DFT (r2SCAN) gives LaRu<sub>2</sub>AsN [Cmcm] a density of 8.83 g/cm³, an energy above the lowest-energy combination of other phases of 27 meV/atom, an atomisation energy per atom of 5.59 eV/atom and an electronic DOS g(E<sub>F</sub>) of 0.48 per eV per atom.

r2SCAN+rVV10 gives Sc<sub>4</sub>SeS<sub>2</sub> [Cmcm] a density of 4.03 g/cm³, an energy above the lowest-energy combination of other phases of 73 meV/atom, an atomisation energy per atom of 5.39 eV/atom and an electronic DOS g(E<sub>F</sub>) of 0.48 per eV per atom.

In the lab, Cs2NaGaP2 (phase not stated) shows a density of 4.01 g/cm³ (orthorhombic, X-ray density). DFT (r2SCAN) predicts that the cesium sodium gallium phosphide Cs<sub>2</sub>NaGaP<sub>2</sub> [Ibam] has a density of 3.95 g/cm³, an energy above the lowest-energy combination of other phases of -33 meV/atom and an atomisation energy per atom of 2.61 eV/atom.

DFT (r2SCAN) gives the bismuth titanium tungsten oxide Bi<sub>6</sub>Ti<sub>3</sub>WO<sub>18</sub> [P1] a density of 8.44 g/cm³, an energy above the lowest-energy combination of other phases of 0 meV/atom and an atomisation energy per atom of 5.25 eV/atom.

HSE06+D3 predicts that AsTe<sub>7</sub>S<sub>16</sub> [R-3m] has a density of 4.49 g/cm³ and an energy above the lowest-energy combination of other phases of 165 meV/atom.

DFT (r2SCAN) predicts that intermetallic Ti<sub>4</sub>NiAl<sub>11</sub> [P4mm] has a density of 3.73 g/cm³, an energy above the lowest-energy combination of other phases of 58 meV/atom, an atomisation energy per atom of 4.36 eV/atom and an electronic DOS g(E<sub>F</sub>) of 0.32 per eV per atom.

r2SCAN+rVV10 gives Cd<sub>5</sub>Se<sub>4</sub>S [P3m1] a density of 5.45 g/cm³, an energy above the lowest-energy combination of other phases of 5 meV/atom and an atomisation energy per atom of 2.79 eV/atom.

DFT (r2SCAN) gives BaLaCuSe3 [Pnma] a density of 5.67 g/cm³, an energy above the lowest-energy combination of other phases of -50 meV/atom and an atomisation energy per atom of 4.79 eV/atom.

r2SCAN+rVV10 gives Ga2SbP [P-4m2] a density of 5.05 g/cm³, an energy above the lowest-energy combination of other phases of 77 meV/atom and an atomisation energy per atom of 3.39 eV/atom.

DFT (r2SCAN) predicts that V3CrIr4 [P4/mmm] has a density of 14.79 g/cm³, an energy above the lowest-energy combination of other phases of 36 meV/atom, an atomisation energy per atom of 6.23 eV/atom and an electronic DOS g(E<sub>F</sub>) of 0.77 per eV per atom.

r2SCAN+rVV10 predicts that the platinum boride Pt<sub>5</sub>B<sub>2</sub> [C2/c] has a density of 17.81 g/cm³, an energy above the lowest-energy combination of other phases of 37 meV/atom, an atomisation energy per atom of 6.38 eV/atom and an electronic DOS g(E<sub>F</sub>) of 0.36 per eV per atom.

DFT (PBEsol) predicts that intermetallic YW<sub>15</sub>Rh<sub>48</sub> [Fmm2] has a density of 14.47 g/cm³, an energy above the lowest-energy combination of other phases of 2 meV/atom and an electronic DOS g(E<sub>F</sub>) of 0.73 per eV per atom.

DFT (r2SCAN) gives intermetallic Ru<sub>5</sub>Rh<sub>7</sub> [Cmmm] a density of 12.45 g/cm³, an energy above the lowest-energy combination of other phases of 37 meV/atom, an atomisation energy per atom of 5.77 eV/atom and an electronic DOS g(E<sub>F</sub>) of 0.91 per eV per atom.

r2SCAN+rVV10 predicts that intermetallic Nb<sub>6</sub>FeRh [Pm-3] has a density of 8.89 g/cm³, an energy above the lowest-energy combination of other phases of 23 meV/atom, an atomisation energy per atom of 6.57 eV/atom and an electronic DOS g(E<sub>F</sub>) of 0.87 per eV per atom.

r2SCAN+rVV10 gives the rubidium lead bromide RbPbBr<sub>3</sub> [Pnma] a density of 5.11 g/cm³, an energy above the lowest-energy combination of other phases of 2 meV/atom and an atomisation energy per atom of 3.13 eV/atom.

DFT (r2SCAN) predicts that YZr4N6 [Cmcm] has a density of 6.36 g/cm³, an energy above the lowest-energy combination of other phases of -22 meV/atom, an atomisation energy per atom of 6.97 eV/atom and an electronic DOS g(E<sub>F</sub>) of 0.11 per eV per atom.